First-principles data

| Crystal | Symmetry | System | Theory | Result |
|---|---|---|---|---|
| Mg2GeSiN4 | Pc, #7 | - | HSE06@PBE | computed min. direct gap 5.172 eV |
| TiSSe | - | two-dimensional crystal | PBE | formation energy -1.1 eV per atom |
| Os | P63/mmc | - | r2SCAN | density of states within about 0.2 eV of the Fermi energy 0.578 states/eV per atom; average v_F 8.158 10⁵ m/s |
| Ga4PAsSb2 | I-4, #82 | - | LDA | a-axis length 5.785 Å; c-axis lattice parameter 11.50 Å; crystallographic density D_x 5.423 g cm⁻³; mean NN distance 2.432 Å |